Computed values

CdS [R3m, #160], (11-20) surface plane, t_film = 10.3 Å
functional: mBEEF
remark: doubtful: it includes the strain energy of another functional's geometry
surface energy: 0.4 J/m²

ZrSc2O [P63/mmc, #194], (11-20) surface plane, t_film = 6.3 Å
functional: r²SCAN
surface energy: 1.5 J/m²

PdPtZrMg [F-43m, #216], (110) surface plane, t_film = 9.2 Å
functional: HSE06
remark: doubtful: it includes the strain energy of another functional's geometry
surface energy: 1.4 J/m²

CuNi2 [I41/amd, #141], (001) surface plane, t_film = 10.5 Å
functional: HISS
remark: doubtful: it includes the strain energy of another functional's geometry
surface energy: -0.1 J/m²

RuPd2NiGe2 [P42/nmc], (100) surface, 5.5 Å film
functional: GGA-PBEsol
surface energy: 1.7 J/m²

GaZnAgS3 [Cm, #8], (010) surface plane, t_film = 9.5 Å
functional: LDA
remark: doubtful: it includes the strain energy of another functional's geometry
surface energy: 0.5 J/m²

ZrTi3Ge2 [I4mm], (100) surface, 7.4 Å film
functional: BEEF-vdW
remark: doubtful: it includes the strain energy of another functional's geometry
surface energy: 2.0 J/m²

LaAuO [P4/nmm], (101) surface, 3.5 Å film
functional: MS-PBEl
remark: doubtful: it includes the strain energy of another functional's geometry
surface energy: 0.6 J/m²